Computed values

Y4Ge7 [#4] / HSE06 hybrid DFT / calculated gap between filled and empty levels 0.000 eV
RbCdBiBr6 [#149] / r2SCAN meta-GGA / formation energy -1.30 eV/atom